Calculated properties

Task: estimate the r²SCAN result for interstitial Ti in Zn4SeS3 (P-43m) (an ordered alloy) (remark: the spin is unsure; a lower state may be missing).
Answer: Ti site-projected magnetic moment inside the PAW augmentation sphere, defect charge +1 1.96 μB

Q: What does r2SCAN+rVV10 give for (001)-oriented polar orthorhombic Hf0.5Zr0.5O2 (space group Pca2_1) between short-circuited titanium-terminated TiC(111) electrodes (8 cation planes thick, ordered alloy, rock-salt TiC strained to fit the film, abrupt single-domain model, polarization counted from cubic fluorite, polarized from bottom to top, with one O moved from the film's outermost layer into the electrode at the top interface, one per 79 Å², neutral cell) (remark: not checked against measurements; an electrode reconstructed; the defect may be spread over several sites; the film became distorted at an interface)?
A: The excess Bader electron count due to the defect, summed over the bottom electrode's own atoms is 0.08, the Bader electron transfer ΔN (defect → top-electrode atoms) is -0.34, the Bader charge of the displaced O is -1.42 e and the depth of the moved O beyond the electrode's first metal plane is 1.11 angstrom.

Q: What does binary-encounter-Bethe (BEB) theory on Hartree-Fock orbitals with an ωB97M-V threshold give for gaseous Pd(OH)(dmap) (name: (1-dimethylamino-2-propoxo)(hydroxo)palladium) (remark: not checked against measurements)?
A: The electron-impact TICS at 50 eV is 20.6 Å², the electron-impact TICS at 70 eV is 22.6 Å², the electron-impact TICS at 100 eV is 22.7 Å², the electron-impact TICS at 200 eV is 18.9 Å², the electron-impact TICS at 500 eV is 11.5 Å² and the electron-impact TICS at 1000 eV is 7.10 Å².

Q: What does optB88-vdW//rev-vdW-DF2 give for AlCl adsorbed on (110)-oriented, Al/Rh-terminated RhAl after prior adsorption of 7.9 P atoms per nm² (slab cell with a surface area of 1.01 nm²) (remark: the same calculation in rev-vdW-DF2 missed its lab check on clean surfaces; the surface itself rearranges; the layer rearranges into a lower form than its reference; the search may have missed a lower arrangement of the layer)?
A: The E_ad (negative = bound) is -2.13 eV and the adsorption energy relative to that on the clean surface (positive = destabilized) is 0.83 eV.

Q: What does r2SCAN+rVV10 give for Gd replacing a host Hf atom at the head-to-tail 90° domain wall lying in the (011) plane of orthorhombic Hf0.5Zr0.5O2 (Pca2_1, No. 29) (a twin that exchanges b and c, by the operation (a,c,b), cations ordered in planes that alternate along a, charge -1, defect at (0, 0, 0) of the non-polar parent's cell, one defect per 75 Å² of wall) (remark: not checked against measurements; the periodic cell distorts the wall's potential step; the wall slides freely from some places; a deeper place may be missing; uncorrected for its images' field, which can attract the wall)?
A: The energy of attraction between the defect and the domain wall (negative if they repel) is 0.079 eV.

Task: estimate the HSE result for a vanadium dopant on an Al site in rhombohedral LaAlO3 (R-3c, #167) (total spin moment of 0 μB in the +2 charge state and 1 μB in the +1 charge state) (remark: the carrier changes its orbital on the way; from an extrapolated curve; such barriers missed their lab check, and real ones can be far lower).
Answer: classical e⁻ capture barrier (CCD curve crossing, q_initial = +2) 2.32 eV

Q: What does r2SCAN+rVV10 on rev-vdW-DF2 geometries give for an ordered monolayer of the amine C6H7N (R-NH2 → RNH2*, R = phenyl) on pristine (110) surface of rutile GeO2 (2.8 molecules/nm², 1 per cell) (remark: not checked against measurements; sensitive to the slab's thickness)?
A: The energy of reaction per attached molecule starting from the unfunctionalised substrate and the gas (negative if downhill) is -2.14 eV.

Task: estimate the RPBE//r2SCAN+rVV10 result for the etch step (*N)2(*NH)SiCl + HF(g) + H2O(g) → (*N)2SiClF···*NH2 + H2O(g) (HF adding across the Si-N back bond (to *NH), with H2O as the proton's relay) on β-Si3N4(0001) slab capped with 6.0 NH2/nm² and 6.0 NH/nm² (A_cell = 1.50 nm²) (remark: not checked against measurements; other bonds change too).
Answer: E_rxn (non-interacting products minus non-interacting reactants) -0.59 eV

Task: estimate the HSE06 (partly with r2SCAN force constants) + T-matrix and Boltzmann transport result for interstitial Cl in cubic BAs (F-43m) (charge +1, no free-carrier scattering) (remark: the same calculation in r2SCAN missed its lab check on dopants that give free carriers; from a small supercell, whose images affect the defect strongly; rough, as an atom is too loosely held to be harmonic).
Answer: lattice heat conductivity for 1 × 10¹⁷ defects per cubic centimetre at 300 K 1590 W/m-K, phonon thermal conductivity at 300 K and a defect density of 1 × 10¹⁸ cm⁻³ 1330 W/m-K, κ_L at 300 K with 1 × 10¹⁹ defects/cm³ 584 W/m-K, k_ph (300 K, defect conc. 1e20 cm⁻³) 157 W/m-K and κ_L at 300 K with 1 × 10²¹ defects/cm³ 55.9 W/m-K

Q: What does GGA-PBEsol give for Ca and Zr co-doped wurtzite AlN (16.7% and 16.7% of cation sites, respectively) ((0001) film with ε_xx = ε_yy = +3% in the film plane, one Al32Ca8Zr8N48 SQS supercell, all dipoles reversed together via the layered hexagonal structure) (remark: the same calculation in r2SCAN+rVV10 missed its lab check; real films switch at far lower fields)?
A: The forward-switching intrinsic E_c, from the steepest gradient of the energy–polarization path is 13.7 MV/cm and the E_c (intrinsic, max. path slope, backward) is 13.6 MV/cm.

Q: What does r²SCAN give for an O atom (bonded to 4 In; 2.61 Å from the defect) at an O vacancy with one H 2.3 Å away (charge -1; as H on metal; the missing O was bonded to 3 In and 1 Ga; the metals nearest to the vacant site are Ga at 1.8 Å, In at 2.1 Å, In at 2.3 Å, In at 2.7 Å and Zn at 3.0 Å) in amorphous In-Ga-Zn oxide (In:Ga:Zn = 3:1:2) (remark: such values missed their lab check; a learned potential made the glass; the structure isn't a minimum in HSE06; it may ionize in a larger cell; metals trap two of the electrons, and in HSE06 such forms are almost never as stable as charge +1)?
A: The ¹⁷O QCC (C_Q) is 1.37 MHz and the electric field gradient asymmetry parameter is 0.26.

Q: What does r2SCAN+rVV10//rev-vdW-DF2 give for the reaction CH3CH2CH3* → CH3CH2CH2* + H* on Al-terminated D023-ZrAl3(110) (remark: not checked against measurements)?
A: The ΔE_rxn (species adsorbed separately) is 0.19 eV.